Task: estimate the rSCAN result for a (110)-oriented surface of Li2AgSn (Fm-3m, no. 225) (8.9-Å-thick slab) (remark: doubtful: it includes the strain energy of another functional's geometry).
Answer: surface energy per unit area 0.5 J/m²

Q: What does DFT (PBE) give for the (100) surface of Ga4AlP5 (Imm2) (3.9 Å film)?
A: The mean nearest-neighbour (NN) spacing is 2.304 angstrom, the slab thickness between the outermost nuclei is 2.350 angstrom and the closest atom–atom distance is 2.303 angstrom.

Task: estimate the MACE-MPA-0 (machine-learned potential) result for Pb substituting for Zr (site 2 of 4) in HfZr7N8 (C2/m) (1 in 14).
Answer: substitution energy E_sub 6.3 eV

Task: estimate the hybrid DFT (HSE06) result for the (001) surface of SiSn (Pmma) (18.3 Å film, hydrogen-capped).
Answer: electron affinity χ 3.8 eV

Task: estimate the optB88-vdW result for B2 CoFe (Pm-3m).
Answer: calculated band-gap energy 0.0 eV
Experimentally, CoFe (phase not stated) has a band gap of 0 eV (metallic, no gap).

Task: estimate the DFT (PBE) result for neutral antisite cadmium on the indium sublattice (Cd_In) in CdInGaO4 (Imma, no. 74) (periodic cell with 28 atoms).
Answer: average nearest-neighbor outward relaxation at the defect site 0.069 angstrom and maximum host-atom displacement 0.082 angstrom

Task: estimate the DFT-LDA result for a sheet of BiSb5Se3Te6 (Cm) (1 layer).
Answer: direction-averaged hole mass m_h (harmonic mean) 0.222 m₀

Task: estimate the DFT (PBE) result for a (001)-oriented surface of rocksalt hafnium nitride (Fm-3m, no. 225) (6.7-Å-thick slab) (remark: doubtful: it includes the strain energy of another functional's geometry).
Answer: surface energy per unit area 1.5 J/m²

Q: What does DFT (PBE) give for a (100)-oriented surface of ordered Ge0.5Si0.5O2 (P-421m, no. 113) (8.6-Å-thick slab)?
A: The ionization potential is 8.3 eV.

Q: What does LDA (VWN) give for a 2D sheet of TiVS4 (P2/m, no. 10) (2 layers thick)?
A: The density of electronic states g(E) within roughly 0.2 eV on either side of the Fermi level is 0.595 states/eV per atom and the highest spin moment of any atom is 0.000 μB.

Q: What does DFT (r2SCAN) give for a (11-20)-oriented surface of 211 MAX phase Ti2AlC (6.1-Å-thick slab) (remark: doubtful: it includes the strain energy of another functional's geometry)?
A: The surface energy per unit area is 2.5 J/m².

Task: estimate the DFT (PBE) result for a (0001)-oriented surface of α-quartz germanium dioxide (9.6-Å-thick slab).
Answer: electron affinity χ 4.9 eV

Q: What does DFT-LDA give for TiSi2 (titanium disilicide) (C2/c, no. 15)?
A: The density of electronic states g(E) within roughly 0.4 eV on either side of the Fermi level is 0.285 states/eV per atom.

Q: What does DFT (PBEsol) give for a (101)-oriented surface of CuAl2-type diiron boride (6.4-Å-thick slab)?
A: The magnetization M is 1.4 Bohr magnetons per atom.

Q: What does DFT (r2SCAN) give for a (100)-oriented surface of RuCuAl4 (I422, no. 97) (5.9-Å-thick slab)?
A: The surface energy per unit area is 1.8 J/m².

Task: estimate the rev-vdW-DF2 result for a 2D sheet of AgPb4O4Cl (P4/n, no. 85) (1L).
Answer: mean nearest-neighbour (NN) spacing 2.314 angstrom, vertical distance between the top and bottom atoms 5.669 angstrom and cell length a 8.176 angstrom

Q: What does DFT (PBEsol) give for the (100) surface of BaSrHf2O6 (I-42m) (5.8 Å film)?
A: The surface energy per unit area is 1.1 J/m².

Task: estimate the PBE+D3 result for a 2D sheet of ordered SnS1.75Se0.25 (Cm, no. 8) (1L) (remark: doubtful).
Answer: electron affinity χ 5.4 eV

Task: estimate the SevenNet-l3i5 (machine-learned potential) result for a (11-20)-oriented surface of Cd2Zn2SeTe3 (R3m, no. 160) (4.4-Å-thick slab).
Answer: surface energy per unit area 0.2 J/m²

Task: estimate the DFT (PBE) result for a (11-20)-oriented surface of In2AlAs2Sb (P3m1, no. 156) (6.5-Å-thick slab).
Answer: electron affinity χ 4.6 eV

Q: What does DFT (PBEsol) give for selenium incorporated on the nitrogen sublattice (Se_N) (next to 3 Ge) in ordered Ge1.5Si1.5N4 (R3, no. 146) (1 out of 16) (remark: doubtful)?
A: The total spin moment m_s of the cell is 0.408 μB and the highest spin moment of any atom is 0.031 μB.

Task: estimate the DFT (PBEsol) result for the (11-20) surface of δ-WN (P-6m2) (8.5 Å film).
Answer: density of electronic states g(E) within roughly 0.2 eV on either side of the Fermi level 0.528 states/eV per atom

Q: What does DFT-LDA give for neutral antisite sulfur on the lead sublattice (S_Pb) in rocksalt lead sulfide (periodic cell with 32 atoms) (remark: doubtful: the moment doesn't fit the electron count, so bands are partly filled on this k-mesh)?
A: The total spin moment m_s of the cell is 0.749 μB and the highest spin moment of any atom is 0.200 μB.

Q: What does rev-vdW-DF2 give for a 2D sheet of AgAlCl4 (silver tetrachloroaluminate) (C2/m, no. 12) (2 layers thick)?
A: The ionization potential is 6.7 eV.